crystal & symmetry & case & functional & remark & specific surface energy [J m⁻²] \\
\hline
TaAsTe & Immm & (100) surface, 5.4 Å film & vdW-DF-C09 & doubtful: it includes the strain energy of another functional's geometry & 1.37 \\
Ga1 Mn1 Ni1 Ru1 & F-43m & (110) facet, 4.1 Å film & MACE-MPA-0 (machine-learned potential) & - & 1.58 \\
Nb8 Ta3 & C2/m & (001) facet, 18.6 Å film & r²SCAN+SOC & doubtful: it includes the strain energy of another functional's geometry & 2.67 \\
B1 Br3 Cl2 Sc4 & C2/m & (010) facet, 3.6 Å film & HSE06 & doubtful: it includes the strain energy of another functional's geometry & 0.66 \\
SnGe4C & Cm & (010) surface, 5.7 Å film & LDA & doubtful: it includes the strain energy of another functional's geometry & 1.04 \\
ordered CdSe0.5Te0.5 & Pmn2_1 & (100) facet, 8.9 Å film & PET-MAD-S 1.6 (machine-learned potential) & - & 0.30 \\
Al7 Co2 Fe2 & C2/m & (010) facet, 3.7 Å film & EAM (force field) & - & 1.46 \\
Ba3 Mg2 Zn1 & P4/mmm & (110) facet, 11.6 Å film & HSE06 & doubtful: it includes the strain energy of another functional's geometry & 0.41 \\
Ba2 Cu1 O3 & Immm & (100) facet, 3.8 Å film & r²SCAN+rVV10 & - & 0.90 \\
V3W3Mo2 & Immm & (100) surface, 6.1 Å film & HSE06 & doubtful: it includes the strain energy of another functional's geometry & 3.69 \\
Fe1 H6 Mg1 Rb2 & P-3m1 & (11-20) facet, 6.0 Å film & MACE-MPA-0+D3(BJ) (machine-learned potential) & - & 0.45 \\
In1 Pd2 U2 & P4/mbm & (100) facet, 7.5 Å film & PET-OMat-S (machine-learned potential) & - & 1.26 \\